Calculated properties

MoCs₂Cl₄Br₂ (I4/mmm) by DFT (r2SCAN) (remark: without LO-TO splitting) -> highest-frequency Γ mode without LO–TO splitting 318 cm-1
Cu₂PdFe (P4mm), uniaxial [100] strain of -2% by EAM (force field) (remark: without LO-TO splitting) -> highest-frequency Γ mode without LO–TO splitting 261 cm-1
Zn2HgSe3 (I212121) by Stillinger-Weber (force field) (remark: without LO-TO splitting) -> highest-frequency Γ mode without LO–TO splitting 299 cm-1
C11b AlCr₂, uniaxial [100] strain of -1% by HSE12 (remark: without LO-TO splitting) -> highest-frequency Γ mode without LO–TO splitting 454 cm-1
TiHf₂Se₃Te₃ (P3m1), at 1.5 GPa by r2SCAN+D3(BJ) (remark: without LO-TO splitting) -> highest-frequency Γ mode without LO–TO splitting 279 cm-1
TaLaAsO (P4/nmm), cell parameters taken from LaTaPO by hybrid DFT (HSE06) (remark: without LO-TO splitting) -> highest-frequency Γ mode without LO–TO splitting 467 cm-1
MgBaAsBr (P4/nmm), +2% (110) biaxial strain by vdW-DF3-opt1 (remark: without LO-TO splitting) -> highest-frequency Γ mode without LO–TO splitting 261 cm-1
LaBrClI (Pm), sheared by +2.25% between the [100] and [010] axes by hybrid DFT (HSE06) (remark: without LO-TO splitting) -> highest-frequency Γ mode without LO–TO splitting 208 cm-1
Pt₂Ta (Cmcm), sheared by +4.5% between the [001] and [100] axes by DFT (r2SCAN) (remark: without LO-TO splitting) -> highest-frequency Γ mode without LO–TO splitting 181 cm-1
BiNa₂KBr₆ (R3), +1.6% (0001) biaxial strain by MACE-MPA-0 (machine-learned potential) (remark: without LO-TO splitting) -> highest-frequency Γ mode without LO–TO splitting 154 cm-1
ZrNiSi (Imma) by DFT-PBEsol (remark: without LO-TO splitting) -> highest-frequency Γ mode without LO–TO splitting 427 cm-1
Hg3AsClI2 (Pm) by DFT (r2SCAN) (remark: without LO-TO splitting) -> highest-frequency Γ mode without LO–TO splitting 222 cm-1